[HISS] Hf on Si's site near the interface of monoclinic HfO2(001) on amorphous SiO2, 0.9 Å from interface 2 in a-SiO2, coordinated by 4 O (remark: one site in one model; shallow levels aren't counted): stable charge q for EF at the VBM of monoclinic HfO2 = 0.00 e, lowest-formation-energy charge state for EF at the conduction band edge of m-HfO2 = -1 e